1. amorphous SiO2 with 4.1 OH per nm², reaction O-H* + O-As(NMe2)2* → (O)2As(NMe2)* + HNMe2 (later ligand exchange; following O-H* + As(NMe2)3 → O-As(NMe2)2* + HNMe2; the grafted As is bonded to one O of the surface), 1.45 nm² cell: HSE06-D3(BJ)//r2SCAN+rVV10 (remark: one patch of a glass that a learned potential made; the saddle covers only part of the step) calculated gap of the thin slab with its surface states (at the transition state) 4.37 eV